DFT results

Within rev-vdW-DF2, the surface step AlCl2* + CuI* → AlCl2I* + Cu* on the aluminum-terminated (001) face of θ-CuAl2 (remark: this method puts whole depositions too far uphill; the surface itself rearranges) is found to have a reaction energy (each species adsorbed separately) of 0.18 eV.
The reaction O-H* + CoCp2 → O-Co(C5H5)* + CpH (CoCp2 = bis(cyclopentadienyl)cobalt) on a-SiO2 with a surface OH coverage of 4.1 per nm² (1.45 nm² surface unit cell) was studied in rev-vdW-DF2//r2SCAN+rVV10 (remark: not checked against measurements; one patch of a glass that a learned potential made; other bonds change too; the slab has a lower form), where its reaction energy (from the separated reactants to the adsorbed products) equals -0.50 eV.
the reaction Ru(CH2CHCH2)2(cod)* + H* → Ru(CH2CHCH2)(cod)* + CH3CHCH2* on Ru(0001) (cod: 1,5-cyclooctadiene) was studied in r2SCAN+rVV10//rev-vdW-DF2 (remark: this method puts whole depositions too far uphill), where its reaction energy (each species adsorbed separately) equals -2.26 eV.
Within rev-vdW-DF2//r2SCAN+rVV10, the etch step (*Ge)SiF3 + F2(g) → *GeF + SiF4(g) (F2 breaking the last Si-Ge back bond; once the site has reacted with 2 F2; Ge in place of two of the site's Si neighbours) on Si(100)-(2×1), with one F on each dimer atom (1.18 nm² cell) (remark: not checked against measurements) is found to have a reaction energy (from the separated reactants to the separated products) of -6.59 eV.
Within RPBE//rev-vdW-DF2, SiH2CH3* → SiHCH3* + H* on Ru/Si-terminated RuSi(110) with the CsCl structure (remark: not checked against measurements) is found to have a reaction energy (each species adsorbed separately) of 0.30 eV.
Within rev-vdW-DF2//r2SCAN+rVV10, the reaction C5H13O2Si* + H* → C3H8 + C2H6O2Si* at a full inhibitor layer of trimethoxy(propyl)silane (bound by Si(nPr)(OMe)3 + H* → SiC5H13O2* + CH4O; 2.0 per nm²) on a-TiO2 with a surface OH coverage of 4.1 per nm² (1.46 nm² surface unit cell) (remark: r2SCAN+rVV10 missed its lab check on layers' densities and losses; one patch of a glass that a learned potential made; other bonds change too) is found to have a reaction energy (to the adsorbed products) of -0.10 eV, a reaction energy (to the separated products) of 0.13 eV and a desorption energy of the gaseous product of 0.23 eV.
the reaction CHC* → CH* + C* on Al-terminated Al3Ti(110) was studied in RPBE//rev-vdW-DF2 (remark: not checked against measurements), where its reaction energy (each species adsorbed separately) equals 0.49 eV.
Within RPBE//rev-vdW-DF2, the CO(a) → C(a) + O(a) step on a RuAl(100) slab with Al termination (remark: not checked against measurements) is found to have a reaction energy (each species adsorbed separately) of -0.27 eV.
SiH2N(CH3)2* → SiHN(CH3)2* + H* on the Si-terminated tetragonal MoSi2(112) surface was studied in RPBE//rev-vdW-DF2 (remark: not checked against measurements; the surface itself rearranges), where its reaction energy (each species adsorbed separately) equals -0.20 eV.
Within RPBE//r2SCAN+rVV10, the etch step *IrF3 + *F → IrF4(g) (the Ir is an adatom, and takes F from the terrace) on F-covered Ir(111) (3.9 F atoms per nm² on the terrace) (surface unit cell of 1.02 nm²) (remark: not checked against measurements) is found to have a reaction energy (to the adsorbed products, before desorption) of 0.63 eV and a reaction energy (to the adsorbed product in its lowest form found) of 0.52 eV.
Within r2SCAN+rVV10, the reaction imidazole → N2C3H3* + H* (by N-H scission) on clean (111) facet of Cu (0.88 nm² surface unit cell) (remark: not checked against measurements) is found to have a reaction energy (from the separated reactants to the adsorbed products, with the surface annealed) of -0.72 eV.
Within ωB97M-V//r2SCAN+rVV10, the etch step *Hf + *NH2 + HF(g) + HF(g) → *Hf-F + HF(g) + NH3(g) (HF turning NH2 into NH3, with a second HF as the proton's relay) on aminated monoclinic HfO2(001) with bridging NH2 and OH densities of 3.8 and 3.8 nm⁻² (surface unit cell of 1.06 nm²) (remark: not checked against measurements; the surface is metastable, as it has a lower form) is found to have a reaction energy (from the separated reactants to the separated products) of -0.22 eV and a reaction energy (from the separated reactants to the separated products, at the best site found) of -1.06 eV.
Within r2SCAN on r2SCAN+rVV10 geometries, the reaction Al-N + HCl → Al-Cl + H-N of one molecule with one Al-N bond in vitreous AlN (site: one bond selected for low TS energy, length: 1.85 Å, attacked Al neighbours: 4 N, leaving N neighbours: 4 Al, angles to the bond at N: 88°, 92°, 113°) (remark: the same calculation in r2SCAN+rVV10 missed its lab check on reaction energies; a learned potential made the glass; other bonds change too; the search is unsure in glasses with a metal; the molecule falls apart with no barrier; the attacked bond doesn't fully break) is found to have a reaction energy (from the free gas and the empty glass, negative if favourable) of -0.20 eV.
the reaction Ti(CH2)* → Ti* + CH2* on Si-terminated C49-TiSi2(021) (axes a < c < b) was studied in rev-vdW-DF2 (remark: this method puts whole depositions too far uphill), where its reaction energy (each species adsorbed separately) equals -0.02 eV.
Within RPBE//rev-vdW-DF2, cleavage of oxygen from surface-bound HCO, with CH and O both staying adsorbed, on TaSi2(10-12) terminated by silicon (remark: not checked against measurements; the surface itself rearranges) is found to have a reaction energy (each species adsorbed separately) of -1.83 eV.
the reaction Mo(HN(CH3)2)N* → MoN* + HN(CH3)2* on Mo/N-terminated β-Mo2N(001) was studied in optB88-vdW//rev-vdW-DF2 (remark: this method puts whole depositions too far uphill; the program warned about an electronic state), where its reaction energy (each species adsorbed separately) equals 0.26 eV.